1. tetragonal Rb₂TlGaTe₄ (space group I-42m): HSE06 with spin-orbit coupling excess of the least direct gap over the band gap by HSE06 with spin-orbit coupling 0.56 eV, narrowing of HSE06's band gap by spin-orbit coupling 0.25 eV
2. rhombohedral Ba₃Bi₄Te₆F₆ (space group R-3m): r2SCAN+rVV10 magnetic moment 0.00 μB/atom
3. Co5ZnAl4 (space group C2/m): r2SCAN density 6.89 g/cm³, energy above competing phases 31 meV/atom, cohesive energy 4.35 eV/atom, states at Fermi level 0.22 per eV per atom
4. monoclinic ThCCl (space group C2/m): r2SCAN+rVV10 volume 21.7 Å³/atom
5. tetragonal Ti₂Pd₂Pb (space group P4/mbm): r2SCAN formation energy -0.40 eV/atom
6. orthorhombic K₃TaO₂F₄ (space group Imm2): r2SCAN+rVV10 magnetic moment 0.00 μB/atom
7. hexagonal RbMnCl₃ (rubidium manganese trichloride) (space group P6₃/mmc): r2SCAN+U volume 27.2 Å³/atom
8. Cu2HgSnTe4 (space group I-42m): r2SCAN density 6.56 g/cm³, energy above competing phases 0 meV/atom, cohesive energy 2.76 eV/atom [measured: density = 6.76 g/cm³ (stannite, 300 K, X-ray)]
9. Ca2H3Br (space group P-3m1): r2SCANh calculated least direct gap 3.08 eV, density 3.01 g/cm³, energy above competing phases 15 meV/atom
10. tetragonal CsVO₂ (space group I-42d): r2SCAN+U+rVV10 formation energy -2.14 eV/atom
11. LiCd2InTe4 (space group I-42m): HSE06 formation energy -0.68 eV/atom
12. cubic Hf₂FeOs (space group Fm-3m): r2SCAN density 15.26 g/cm³, energy above competing phases 24 meV/atom, cohesive energy 6.84 eV/atom, states at Fermi level 0.30 per eV per atom
13. tetragonal Lu₃SbN (space group I4₁/amd): r2SCAN magnetic moment 0.00 μB/atom
14. Cs4TlBr5 (space group R-3m): HSE06 calculated least direct gap 5.13 eV
15. tetragonal ScNb₂Si₂ (space group I4/mmm): r2SCAN formation energy -0.62 eV/atom
16. cubic ZnHfF₆ (space group Fm-3m): r2SCAN density 4.60 g/cm³, cohesive energy 5.14 eV/atom